Simulation summary

Y3NiCd2 intermetallic (P-3m1) | MACE-MPA-0 (machine-learned potential) | arithmetic mean of the Voigt and Reuss shear moduli 27.36 GPa | modulus of elasticity (Hill average) 71.56 GPa | single-crystal elastic constant C11 99.68 GPa | single-crystal elastic constant C12 53.10 GPa | single-crystal elastic constant C13 35.09 GPa | single-crystal elastic constant C33 113.3 GPa
CGeSi3 (Imm2) | PET-OMat-S (machine-learned potential) | arithmetic mean of the Voigt and Reuss shear moduli 74.56 GPa | modulus of elasticity (Hill average) 181.6 GPa | polycrystalline Poisson's ratio ν (Hill average) 0.218 | empirically predicted hardness H_V 11.26 GPa | longitudinal wave speed c_L in a polycrystal 7.721 km/s | isotropic aggregate V_S 4.637 km/s
W5Co2Ni5 (C2/m) | PET-OMat-S (machine-learned potential) | arithmetic mean of the Voigt and Reuss shear moduli 91.25 GPa | modulus of elasticity (Hill average) 243.3 GPa | polycrystalline Poisson's ratio ν (Hill average) 0.333 | longitudinal wave speed c_L in a polycrystal 5.054 km/s | isotropic aggregate V_S 2.530 km/s | Debye temperature derived from elastic moduli 360.1 K
V4Mo3Ni intermetallic (P4/mmm) | PET-OMat-S (machine-learned potential) | arithmetic mean of the Voigt and Reuss shear moduli 51.08 GPa | modulus of elasticity (Hill average) 141.6 GPa | single-crystal elastic constant C11 319.2 GPa | single-crystal elastic constant C12 165.5 GPa | single-crystal elastic constant C13 141.1 GPa | single-crystal elastic constant C33 322.9 GPa
Co5PtCu intermetallic (I4mm) | SevenNet-0 (machine-learned potential) | arithmetic mean of the Voigt and Reuss shear moduli 58.09 GPa | modulus of elasticity (Hill average) 159.3 GPa | single-crystal elastic constant C11 339.6 GPa | single-crystal elastic constant C12 145.6 GPa | single-crystal elastic constant C13 172.9 GPa | single-crystal elastic constant C33 224.3 GPa
Mn2Fe5In intermetallic (I4/mmm) | PBEsol | arithmetic mean of the Voigt and Reuss shear moduli 60.89 GPa | modulus of elasticity (Hill average) 164.1 GPa | single-crystal elastic constant C11 277.8 GPa | single-crystal elastic constant C12 76.08 GPa | single-crystal elastic constant C13 182.0 GPa | single-crystal elastic constant C33 214.3 GPa
iron gold fluoride FeAu3F7 (Cmmm) | PET-OMat-S (machine-learned potential) (remark: doubtful: it relaxed to a cell whose proportions differ from the given one's by over 8%) | arithmetic mean of the Voigt and Reuss shear moduli 6.91 GPa | modulus of elasticity (Hill average) 18.03 GPa | polycrystalline Poisson's ratio ν (Hill average) 0.305 | longitudinal wave speed c_L in a polycrystal 1.983 km/s | isotropic aggregate V_S 1.051 km/s | Debye temperature derived from elastic moduli 131.5 K
Sc2MnAgC (P4/mmm) | r2SCAN (remark: not the ground state; doubtful) | arithmetic mean of the Voigt and Reuss shear moduli 71.40 GPa | modulus of elasticity (Hill average) 175.6 GPa | single-crystal elastic constant C11 230.9 GPa | single-crystal elastic constant C12 33.29 GPa | single-crystal elastic constant C13 55.10 GPa | single-crystal elastic constant C33 226.1 GPa
Lu6TeO12 (R-3), on the lattice of Bi6TeO12 | SevenNet-l3i5 (machine-learned potential) | arithmetic mean of the Voigt and Reuss shear moduli 25.35 GPa | modulus of elasticity (Hill average) 62.44 GPa | single-crystal elastic constant C11 61.14 GPa | single-crystal elastic constant C12 8.02 GPa | single-crystal elastic constant C13 61.25 GPa | single-crystal elastic constant C33 136.1 GPa
potassium cobalt oxide KCoO2 (P63/mmc) | AM05 | arithmetic mean of the Voigt and Reuss shear moduli 81.10 GPa | modulus of elasticity (Hill average) 203.5 GPa | single-crystal elastic constant C11 267.2 GPa | single-crystal elastic constant C12 90.31 GPa | single-crystal elastic constant C13 69.39 GPa
Ca2MgO3 (P-3m1) | MACE-MPA-0 (machine-learned potential) | arithmetic mean of the Voigt and Reuss shear moduli 75.30 GPa | modulus of elasticity (Hill average) 185.4 GPa | single-crystal elastic constant C11 209.8 GPa | single-crystal elastic constant C12 73.32 GPa | single-crystal elastic constant C13 55.81 GPa | single-crystal elastic constant C33 244.5 GPa
scandium selenide Sc2Se3 (R-3) | SevenNet-l3i5 (machine-learned potential) | arithmetic mean of the Voigt and Reuss shear moduli 25.61 GPa | modulus of elasticity (Hill average) 64.98 GPa | single-crystal elastic constant C11 85.35 GPa | single-crystal elastic constant C12 31.06 GPa | single-crystal elastic constant C13 28.59 GPa | single-crystal elastic constant C33 74.68 GPa
Cu3AuPd6 intermetallic (C2) | SevenNet-l3i5 (machine-learned potential) | arithmetic mean of the Voigt and Reuss shear moduli 39.78 GPa | modulus of elasticity (Hill average) 109.8 GPa | polycrystalline Poisson's ratio ν (Hill average) 0.380 | longitudinal wave speed c_L in a polycrystal 4.216 km/s | isotropic aggregate V_S 1.857 km/s | Debye temperature derived from elastic moduli 254.3 K
CsKMgPb intermetallic (Ama2) | PET-OMAD-S (machine-learned potential) | arithmetic mean of the Voigt and Reuss shear moduli 5.94 GPa | modulus of elasticity (Hill average) 15.00 GPa | total-energy difference E − E_P21/m 3.71 meV/atom | polycrystalline Poisson's ratio ν (Hill average) 0.264 | longitudinal wave speed c_L in a polycrystal 2.183 km/s | isotropic aggregate V_S 1.236 km/s
Ba2Au3Pb4As (P-4m2) | r2SCAN | arithmetic mean of the Voigt and Reuss shear moduli 11.24 GPa | modulus of elasticity (Hill average) 31.40 GPa | single-crystal elastic constant C11 60.59 GPa | single-crystal elastic constant C12 47.61 GPa | single-crystal elastic constant C13 42.75 GPa | single-crystal elastic constant C33 67.94 GPa
dolomite-type MgCdC2O6 (R-3) | PBEsol | arithmetic mean of the Voigt and Reuss shear moduli 49.50 GPa | modulus of elasticity (Hill average) 129.1 GPa | single-crystal elastic constant C11 225.6 GPa | single-crystal elastic constant C12 88.89 GPa | single-crystal elastic constant C13 71.79 GPa
Ge2H6KTl (Pm) | PET-OMat-S (machine-learned potential) | arithmetic mean of the Voigt and Reuss shear moduli 3.25 GPa | modulus of elasticity (Hill average) 8.63 GPa | polycrystalline Poisson's ratio ν (Hill average) 0.326 | longitudinal wave speed c_L in a polycrystal 1.870 km/s | isotropic aggregate V_S 0.949 km/s | Debye temperature derived from elastic moduli 120.5 K
Sc2RhCu intermetallic (Fm-3m) | PET-OMAD-S (machine-learned potential) | arithmetic mean of the Voigt and Reuss shear moduli 40.15 GPa | modulus of elasticity (Hill average) 107.9 GPa | single-crystal elastic constant C11 152.6 GPa | single-crystal elastic constant C12 95.94 GPa | single-crystal elastic constant C44 50.70 GPa | polycrystalline Poisson's ratio ν (Hill average) 0.343
Ru3PtNi2 intermetallic (Pmma) | SevenNet-0 (machine-learned potential) | arithmetic mean of the Voigt and Reuss shear moduli 54.02 GPa | modulus of elasticity (Hill average) 150.5 GPa | polycrystalline Poisson's ratio ν (Hill average) 0.393 | longitudinal wave speed c_L in a polycrystal 4.903 km/s | isotropic aggregate V_S 2.058 km/s | Debye temperature derived from elastic moduli 292.0 K
titanium gallium carbide Ti3GaC (Pm-3m) | PET-OMat-S (machine-learned potential) | arithmetic mean of the Voigt and Reuss shear moduli 85.74 GPa | modulus of elasticity (Hill average) 215.9 GPa | single-crystal elastic constant C11 293.7 GPa | single-crystal elastic constant C12 77.14 GPa | single-crystal elastic constant C44 73.30 GPa | polycrystalline Poisson's ratio ν (Hill average) 0.259
Ga2NP (Pmn21) | PBEsol | arithmetic mean of the Voigt and Reuss shear moduli 64.59 GPa | modulus of elasticity (Hill average) 163.3 GPa | polycrystalline Poisson's ratio ν (Hill average) 0.264 | empirically predicted hardness H_V 9.753 GPa | longitudinal wave speed c_L in a polycrystal 6.341 km/s | isotropic aggregate V_S 3.589 km/s
Mn5Fe intermetallic (Cmmm) | MEAM (force field) | arithmetic mean of the Voigt and Reuss shear moduli 41.51 GPa | modulus of elasticity (Hill average) 113.4 GPa | polycrystalline Poisson's ratio ν (Hill average) 0.366 | longitudinal wave speed c_L in a polycrystal 5.153 km/s | isotropic aggregate V_S 2.369 km/s | Debye temperature derived from elastic moduli 343.6 K
CSi7Sn4 (P3m1) | PET-MAD-S 1.6 (machine-learned potential) | arithmetic mean of the Voigt and Reuss shear moduli 23.03 GPa | modulus of elasticity (Hill average) 62.16 GPa | single-crystal elastic constant C11 88.19 GPa | single-crystal elastic constant C12 66.67 GPa | single-crystal elastic constant C13 40.08 GPa | single-crystal elastic constant C33 155.0 GPa
NiAg intermetallic (Pmma) | EAM (force field) | arithmetic mean of the Voigt and Reuss shear moduli 30.36 GPa | modulus of elasticity (Hill average) 84.24 GPa | polycrystalline Poisson's ratio ν (Hill average) 0.387 | longitudinal wave speed c_L in a polycrystal 4.166 km/s | isotropic aggregate V_S 1.787 km/s | Debye temperature derived from elastic moduli 246.3 K
Pb2SSe2Sn (Imm2) | PBEsol | arithmetic mean of the Voigt and Reuss shear moduli 29.67 GPa | modulus of elasticity (Hill average) 75.51 GPa | polycrystalline Poisson's ratio ν (Hill average) 0.273 | longitudinal wave speed c_L in a polycrystal 3.566 km/s | isotropic aggregate V_S 1.993 km/s | Debye temperature derived from elastic moduli 220.7 K
Cd5HgSSe5 (P3m1) | PET-MAD-S 1.6 (machine-learned potential) | arithmetic mean of the Voigt and Reuss shear moduli 16.22 GPa | modulus of elasticity (Hill average) 43.84 GPa | single-crystal elastic constant C11 72.71 GPa | single-crystal elastic constant C12 39.09 GPa | single-crystal elastic constant C13 35.31 GPa | single-crystal elastic constant C33 78.01 GPa
PdIn2 intermetallic (I4/mcm) | MACE-MPA-0 (machine-learned potential) | arithmetic mean of the Voigt and Reuss shear moduli 25.15 GPa | modulus of elasticity (Hill average) 67.10 GPa | single-crystal elastic constant C11 104.4 GPa | single-crystal elastic constant C12 62.34 GPa | single-crystal elastic constant C13 44.81 GPa | single-crystal elastic constant C33 97.23 GPa
cobalt hafnium fluoride CoHfF6 (R-3) | PET-OMat-S (machine-learned potential) | arithmetic mean of the Voigt and Reuss shear moduli 30.00 GPa | modulus of elasticity (Hill average) 69.62 GPa | single-crystal elastic constant C11 69.14 GPa | single-crystal elastic constant C12 -1.23 GPa | single-crystal elastic constant C13 27.63 GPa | single-crystal elastic constant C33 70.37 GPa
Mg2S2SeZn (C2) | PET-OMAD-S (machine-learned potential) | arithmetic mean of the Voigt and Reuss shear moduli 38.83 GPa | modulus of elasticity (Hill average) 98.16 GPa | polycrystalline Poisson's ratio ν (Hill average) 0.264 | longitudinal wave speed c_L in a polycrystal 5.611 km/s | isotropic aggregate V_S 3.178 km/s | Debye temperature derived from elastic moduli 397.8 K
Al3InNSb3 (Pmm2) | PBEsol (remark: doubtful: the cells may differ in a second way, such as a distortion that only some of them made, so their differences needn't come from the stated change) | arithmetic mean of the Voigt and Reuss shear moduli 19.80 GPa | modulus of elasticity (Hill average) 53.74 GPa
Zr2AgAuZn4 intermetallic (Amm2) | MACE-MPA-0 (machine-learned potential) | arithmetic mean of the Voigt and Reuss shear moduli 35.88 GPa | modulus of elasticity (Hill average) 95.87 GPa | polycrystalline Poisson's ratio ν (Hill average) 0.336 | longitudinal wave speed c_L in a polycrystal 4.046 km/s | isotropic aggregate V_S 2.012 km/s | Debye temperature derived from elastic moduli 258.7 K
Cd5MgS4Te2 (P3m1) | PBEsol | arithmetic mean of the Voigt and Reuss shear moduli 14.36 GPa | modulus of elasticity (Hill average) 39.43 GPa | single-crystal elastic constant C11 71.79 GPa | single-crystal elastic constant C12 43.49 GPa | single-crystal elastic constant C13 38.16 GPa | single-crystal elastic constant C33 81.43 GPa